Neutral V_Na (site 1 of 2) in F5LiNa4 (space group R-3m) (30-site supercell, all Δμ = 0 relative to the elemental phases) was studied in GGA-PBEsol, where its energy of formation equals 6.16 eV.

Within r²SCAN, neutral V_Ga in AlAs3Ga2 (space group Imm2) (30-atom supercell) is found to have a calculated widest DOS gap near the Fermi level EF of 1.310 eV and a calculated gap between the highest occupied and lowest unoccupied levels of 0.000 eV.

CrB-type CaSi (space group Cmcm) was studied in PBE+D3(BJ) (remark: doubtful), where its average electron speed at the Fermi level equals 3.530 10⁵ m/s.

CdHgTe2(11-20) surface (space group P3m1) (6.9 Å slab) was studied in optB86b-vdW, where its CBM depth below vacuum equals 4.02 eV.

Within GGA-PBEsol, Al5Cu3Ni2(010) surface (space group Cm) (8.0 Å slab) is found to have an avg. NN distance rNN of 2.419 Å, a slab thickness d between the centres of the outermost atoms of 6.169 Å and a shortest interatomic distance d_min of 2.362 Å.

Within DFT-LDA, As2Ga2InSb(11-20) surface (space group P3m1) (4.3 Å slab) is found to have an E_vac − E_VBM of 5.33 eV.

The (100) surface of CsLiBr2 (space group P4/nmm) (13.1 Å film) was studied in PBE+D3, where its CBM depth below vacuum equals 1.83 eV.

Within RPBE, neutral Au_Ag in AgAuO (space group Cmme) (24-atom supercell) is found to have a calculated widest DOS gap near the Fermi level EF of 0.534 eV and a calculated gap between the highest occupied and lowest unoccupied levels of 0.534 eV.